Formula	Symmetry	Case	Method	d_min(O-Si) [angstrom]	off-center displacement of O [angstrom]
orthorhombic nickel monosilicide	Pnma, No. 62	N-O pair (both atoms off-center substitutionals on Ni sites), MnP-type, 96-site supercell, r = 3.24 Å (lattice-site spacing 3.34 Å), sharing 1 host neighbour(s), N environment 3 Si, 1 Ni, O environment 3 Si	r2SCAN meta-GGA	1.74	1.12